1. B2 OsAl, crystal structure from r2SCAN: LAK G/A (ballistic) across (001) 1.25 ×10¹⁵ S/m², G/A (ballistic) across (110) 1.34 ×10¹⁵ S/m², G/A (ballistic) across (111) 1.36 ×10¹⁵ S/m²
2. rock-salt lutetium monotelluride, crystal structure from r2SCAN: DFT-r2SCAN (remark: without dispersion, so weakly bound layers or chains may lie too far apart; the lattice has imaginary phonons at 295 K in one or more functionals) G/A (ballistic) across (001) 0.593 ×10¹⁵ S/m², G/A (ballistic) across (110) 0.663 ×10¹⁵ S/m², G/A (ballistic) across (111) 0.696 ×10¹⁵ S/m²
3. MgNi6Ge6 in P6/mmm, no. 191, crystal structure from r2SCAN: DFT-HSE06 G/A (ballistic) across (0001) 0.751 ×10¹⁵ S/m², G/A (ballistic) across (10-10) 0.454 ×10¹⁵ S/m², G/A (ballistic) across (11-20) 0.455 ×10¹⁵ S/m², G/A (ballistic) across (10-11) 0.543 ×10¹⁵ S/m²
4. tantalum heminitride in P-3m1, no. 164, crystal structure from r2SCAN: DFT-r2SCAN G/A (ballistic) across (0001) 0.922 ×10¹⁵ S/m², G/A (ballistic) across (10-10) 0.706 ×10¹⁵ S/m², G/A (ballistic) across (11-20) 0.707 ×10¹⁵ S/m², G/A (ballistic) across (10-11) 0.760 ×10¹⁵ S/m²